DFT results

compound; system; theory; result
α-quartz SiO2; Ir interstitial (Ir_i), net charge -1 e; r2SCAN; "net atomic charge from Bader analysis for one O atom 2.0 Å from the center of the defect -1.39 e; net atomic charge from Bader analysis for one O atom 2.1 Å from the center of the defect -1.57 e; avg. Bader charge (2 Si sites, 2.3 Å from defect center) 3.08 e; net atomic charge from Bader analysis for one O atom 2.9 Å from the center of the defect -1.63 e; net atomic charge from Bader analysis for one O atom 3.0 Å from the center of the defect -1.61 e; net atomic charge from Bader analysis for one Si atom 3.0 Å from the center of the defect 3.22 e"
m-HfO2; Si–vacancy defect pair (SiHf–VO), charge 0, on the O site with 3 Hf at 2.04 to 2.14 Å, atom: O with 1 Si at 1.70 Å and 2 Hf at 2.11 to 2.20 Å, 1.7 Å from the defect; r2SCAN; "ground-state Bader charge of O -1.49 e; Δq_Bader(O) relative to the pristine bulk -0.20 e"
corundum (Al2O3); substitutional Sb on the Al site (SbAl), charge 0, atom: O with 3 Al at 1.81 to 1.91 Å, 1 Sb at 2.12 Å and 1 O at 2.32 Å, 2.1 Å from the defect; r2SCAN; "ground-state Bader charge of O -1.60 e; Δq_Bader(O) relative to the pristine bulk 0.07 e"